According to MACE-MPA-0 (machine-learned potential), CsSrSb2As2 in Pm has an average volume per atom of 34.0 Å³/atom.
According to LDA, ScInS2 in R3m has an average volume per atom of 20.7 Å³/atom.
According to r²SCAN, Cs2KAl3Bi3H3 in R3 has an average volume per atom of 29.2 Å³/atom.
At the LDA level, Al2Ir in Pmmm shows an average volume per atom of 13.8 Å³/atom.
According to PBEsol, CdHf3N4 in Pm-3m has an average volume per atom of 11.8 Å³/atom.
According to SevenNet-0 (machine-learned potential), Ba4MgCd in P4/mmm has an average volume per atom of 47.8 Å³/atom.
At the PET-OMat-S (machine-learned potential) level, MgGe2HgTe4 in P2/m shows an average volume per atom of 27.7 Å³/atom.
At the r²SCAN level, ZrMoN in Pmn2_1 shows an average volume per atom of 13.8 Å³/atom.
According to LDA, Pb2SrS3 in Immm has an average volume per atom of 25.3 Å³/atom.
At the r2SCAN+D3(BJ) level, P2Te2S in R-3m shows an average volume per atom of 23.1 Å³/atom.
At the optB88-vdW level, Rb2Li2SSe in P4mm shows an average volume per atom of 24.8 Å³/atom.
According to r2SCAN+SOC, HfZr4Cu in P4/mmm has an average volume per atom of 21.1 Å³/atom.